In3Hg2CdSb3S3 (Cm) by HSE06 hybrid DFT (remark: doubtful: this method may have relaxed the cell to another structure than the given one) => formation energy per atom -0.3 eV per atom
SnAuAs (P3m1) by r2SCAN meta-GGA (remark: without LO-TO splitting) => maximum zone-center phonon frequency (no LO-TO splitting) 127 cm^-1